transition-state theory on rev-vdW-DF2//r²SCAN+rVV10 gives TiBr4 adsorbed on a full inhibitor layer of aniline (bound by aniline → C6H6N* + ½ H2; 4.5 per nm²) on clean TiN(100) surface (lateral cell area 1.78 nm², under 10 Pa of gas) (remark: not checked against measurements; with estimated vibrations) a lg θ$_{eq}$ for molecular adsorption at 400 °C, with no reactions considered of -10.9. transition-state theory on ωB97M-V//r²SCAN+rVV10 gives tetrakis(dimethylamido)molybdenum adsorbed on a full inhibitor layer of bis(dimethylamino)dimethylsilane (bound by SiMe2(NMe2)2 + H* → SiC4H12N* + C2H7N; 2.1 per nm²) on amorphous SiO2 with 4.1 OH per nm² (1.45 nm² cell, gas at 10 Pa) (remark: not checked against measurements; one patch of a glass that a learned potential made; the slab has a lower form; with estimated vibrations) a lg θ$_{eq}$ for molecular adsorption at 250 °C, with no reactions considered of -7.7. transition-state theory on r²SCAN+rVV10 predicts that (2,4-dimethylpentadienyl)(ethylcyclopentadienyl)ruthenium adsorbed on a full inhibitor layer of acetic acid (bound by AcOH → C2H3O2* + ½ H2; 6.7 per nm²), less one molecule per cell, on bare (111) face of copper (lateral cell area 1.48 nm², under 10 Pa of gas) (remark: not checked against measurements; with estimated vibrations) has a lg θ$_{eq}$ for molecular adsorption at 250 °C, with no reactions considered of -8.5. transition-state theory on rev-vdW-DF2//r²SCAN+rVV10 gives Mo(CO)6 adsorbed on a full inhibitor layer of 1-octanethiol (bound by OctSH → C8H17S* + ½ H2; 6.1 per nm²) on bare (110) face of tungsten (lateral cell area 1.48 nm², under 10 Pa of gas) (remark: not checked against measurements; with estimated vibrations) a lg θ$_{eq}$ for molecular adsorption at 250 °C, with no reactions considered of -10.9.